Calculated properties

[SevenNet-l3i5+D3(BJ) (machine-learned potential)] Sc₂InGaO₆ [R3]: ΔEf = -2.66 eV per atom
[r²SCAN] Mg3Sb2 [P-3m1], neutral Sb vacancy, under -1.5% of biaxial strain in the (0001) plane, 45-atom cell, Mg-rich (remark: doubtful: it includes the strain energy of another functional's geometry): energy of formation = 1.33 eV
[LDA] InGa2Al3As6 [Pm], neutral As vacancy (site 5 of 6), 24-atom cell (remark: doubtful): total magnetic moment per cell = 0.000 μB, largest local magnetic moment (spin contribution) = 0.000 μB
[PET-OMat-S (machine-learned potential)] Al₃Ni₂ (101̄1) [R3̄m], 9.5-Å-thick slab: surface energy σ = 1.35 J/m^2
[PBEsol] Li₂Ag [R3m] (remark: doubtful: it includes the strain energy of another functional's geometry): ΔEf = -0.08 eV per atom
[PBE] Cd4Mg2S3Se3 [P-3m1], As substituting for S (next to 6 Mg), 1 in 9 (remark: doubtful): electronic DOS in a window of about ±0.4 eV centered on the Fermi energy = 0.182 states/eV per atom
[rigid-ion Morse (force field)] SnSi₂O₆ [C2]: average volume per atom = 14.8 A^3/atom
[PET-OMat-S (machine-learned potential)] In₃Ga₂P₃As₂ [Cm]: average volume per atom = 25.2 A^3/atom
[PBE] HfNbAlC [P3̄m1] (remark: without LO-TO splitting): maximum zone-center phonon frequency (no LO-TO splitting) = 611 cm-1
[PBE] InScO₃ (112̄0) [R3c], 5.5-Å-thick slab: ionisation energy = 6.48 eV
[PBE] Fe₃Si (110) [Fm3̄m], 7.9-Å-thick slab: surface energy σ = 2.21 J/m^2
[PET-MAD-S 1.6 (machine-learned potential)] Ga2AlP2As [P3m1], (11-20) surface, 5.9 Å film: surface energy σ = 0.90 J/m^2
[HSE06] chalcopyrite LiInTe₂, neutral Te-on-In antisite defect (Te_In), 32-atom supercell (remark: doubtful): total magnetic moment per cell = 1 μB, largest local magnetic moment (spin contribution) = 0.335 μB
[HSE06@PBE] wurtzite GaAs [P63mc]: calculated smallest direct gap = 1.390 eV [expt.: GaAs (F-43m): band gap 1.43 eV (bulk)]
[PBEsol] HfGeSi₂N₄O₂ [P1]: hole effective mass (harmonic mean over directions) = 1.528 m_0
[HSEsol] β-Sn₃N₄ (0001), 8.6-Å-thick slab: calculated smallest direct gap = 0.972 eV [expt.: bulk Sn3N4 (γ, spinel, Fd-3m): band gap 1.6 eV (direct, approximate)]